Calculated properties

Compound & Symmetry & Case & Method & Remark & Result \\
\hline
gaseous [Ta(NH2)5]2 & - & - & PBE0-D3(BJ) & - & shortest Ta-N bond length (center to ligand) 1.996 Å; longest center-to-ligand Ta-N distance 2.291 Å; intrinsic atomic orbital charge on the central Ta 1.66 e; q$_{Bader}$(Ta), central atom 2.86 e; intramolecular distance between the two central atoms 3.564 Å \\
α-Al$_2$O$_3$ & - & $\mathrm{Rh_{Al}}$ & DFT (r2SCAN) & - & closest rhodium–oxygen distance, charge state 0 2.01 Å; off-center displacement of Rh (charge state 0) 0.07 Å; closest rhodium–oxygen distance, charge state -1 2.04 Å; off-center displacement of Rh (charge state -1) 0.02 Å; closest rhodium–oxygen distance, charge state -2 2.13 Å; off-center displacement of Rh (charge state -2) 0.09 Å \\
ZrSiO$_4$ in the amorphous state & - & reaction Si-O + H2O → Si-OH + H-O of one molecule with one Si-O bond, one scissile bond (1.67 Å, chosen for a low TS), attacked Si center bound to 4 O, leaving-group O to 1 Si and 2 Zr at 98° and 105° to the scissile bond & r²SCAN on r²SCAN+rVV10 geometries & barely checked against measurements; a learned potential made the glass; probably about 0.2 eV too low, to judge by coupled cluster on molecules; the search is unsure in glasses with a metal & saddle-point energy (isolated molecule + pristine glass taken as zero) 0.18 eV \\
OH-terminated m-ZrO$_2$($\bar{1}$11) (4.5 bridging OH nm⁻²) & - & Hf atom (in Cl2HHfO; bonded to O and 2 Cl, and to 3 O of the surface) of the adsorbed product of the step O-HfCl3* + H2O → O-HfCl2(OH)* + HCl (earlier: HfCl4 binds at O-H and loses Cl as HCl), θ = 0.75 nm⁻² & HSE06 ΔSCF on r²SCAN+rVV10 geometries & not checked against measurements; the product may have lower forms; less sure for a transition metal in a compound & Hf 4f7/2 XPS peak shift in binding energy, referenced to Hf with 4 bonded Cl neighbours in HfCl$_4$ vapour -3.26 eV \\
a-InGaZnO$_4$ (cooling rate 270 K/ps) & - & H atom (of a hydroxyl; nearest O at 0.990 and 1.85 Å; its O has In at 2.18 Å (which has 5 O), In at 2.20 Å (5 O), Zn at 2.45 Å (4 O)) at an O vacancy holding two H (charge +2; as one H on metal and a hydroxyl; the missing O was bonded to 2 In and 2 Ga; nearest metals Ga at 1.8 Å, In at 2.0 Å, Ga at 2.4 Å, In at 2.6 Å and In at 3.7 Å) & DFT (r2SCAN) & such values missed their lab check, which had only other elements; a learned potential made the glass & ²H quadrupole coupling constant C_Q 0.222 MHz; quadrupole asymmetry parameter η 0.02 \\
Ti segregated at the Σ7 (321)[$\bar{1}$11] symmetric tilt grain boundary in fcc Cu & - & Cu substitutional site, 1.8 Å off the boundary plane, 1 solute/0.96 nm² & DFT (r2SCAN) & this method missed its lab check & solute binding energy relative to a substitutional site in bulk Cu, negative if bound -0.40 eV \\
TiCl$_4$ on Si-precovered (8.8 nm⁻²), Si-terminated C54-TiSi$_2$(111) & - & slab cell with a surface area of 1.36 nm² & RPBE//rev-vdW-DF2 & the same calculation in rev-vdW-DF2 missed its lab check on clean surfaces & adsorption energy ΔE$_{ads}$ (exothermic negative) 0.35 eV; E$_{ads}$ − E$_{ads}$(clean surface), positive if weaker -0.33 eV \\
hcp Zr (10$\bar{1}$4)[1$\bar{2}$10] symmetric tilt grain boundary & - & - & DFT (PBEsol) & the same calculation in r2SCAN missed its lab check; may depend on the cell's size; the boundary is a wide layer & GB energy 0.599 J/m² \\
2H-MoSe$_2$ & P6$_3$/mmc & $\mathrm{H_{Se}}$, each chemical potential set to the energy per atom of the pure element & rev-vdW-DF2 with HSE06 band edges & not checked against measurements & formation energy (E$_F$ = E$_g$/2) 2.56 eV; preferred defect charge q with the electron chemical potential at mid-gap 0.00 e \\
Ru(0001) with adsorbed C$_2$H$_4$ & - & - & detailed balance with unit sticking on optB88-vdW//rev-vdW-DF2 & the same calculation in rev-vdW-DF2 missed its lab check on binding energies & base-10 logarithm of the desorption rate constant in s⁻¹ at 200 °C 3.3; base-10 logarithm of the desorption rate constant in s⁻¹ at 300 °C 5.6; base-10 logarithm of the desorption rate constant in s⁻¹ at 400 °C 7.3 \\
Lu$_2$Ni$_2$Al & Immm & relaxed using the r2SCAN functional, a the shortest axis and c the longest & DFT (PBEsol) & - & areal ballistic conductance for transport normal to the (001) plane 0.527 ×10¹⁵ S/m²; areal ballistic conductance for transport normal to the (100) plane 0.686 ×10¹⁵ S/m²; areal ballistic conductance for transport normal to the (010) plane 0.381 ×10¹⁵ S/m²; areal ballistic conductance for transport normal to the (110) plane 0.609 ×10¹⁵ S/m²; areal ballistic conductance for transport normal to the (101) plane 0.694 ×10¹⁵ S/m²; areal ballistic conductance for transport normal to the (011) plane 0.435 ×10¹⁵ S/m² \\
H_i in a-In-Ga-O (In:Ga = 2:1) & - & model 2 (180 atoms/cell) & HSE06 (relaxed in HSE06) & a learned potential made the glass; the activation energy is too high, to judge by measurements & long-range migration barrier from the lowest-energy site, charge state +1 1.22 eV \\